{"compound": "interstitial carbon near the interfaces of SiO2 with the two polar faces of 4H-SiC (model 3)", "system": "5.0 Å into amorphous SiO2 from interface 2 (C face, (000-1), of 4H-SiC), bonded to 1 O + 1 Si at charge +2 and to 1 O + 2 Si at charge -2", "method": "DFT (r2SCAN)", "remark": "one site in one model; one charge is only metastable; includes a wider rearrangement of the stack; not converged with the cell's size; the same calculation in HSE06 missed its lab check", "Fermi level above the 4H-SiC VBM at which charge states +2 and +1 have equal formation energy [eV]": -0.06, "Fermi level above the 4H-SiC VBM at which charge states +2 and 0 have equal formation energy [eV]": -0.20}